Cd4HgTe5 (Imm2) / DFT (PBE) / heat of formation: -0.40 eV/atom